DFT-r2SCAN gives a dilute Be solute in AlTi3N4 (Pm-3m) a heat of solution of beryllium on the nitrogen sublattice of 2.14 eV, a solution energy of Be on the N site at saturation of 2.28 eV and a ΔV per Be-for-N substitution of 5.0 Å^3.

DFT-r2SCAN predicts that Be at infinite dilution in epsilon-TaN (P-62m) has a heat of solution of beryllium on the nitrogen sublattice of 3.23 eV, a solution energy of Be on the N site at saturation of 3.70 eV and a ΔV per Be-for-N substitution of 5.4 Å^3.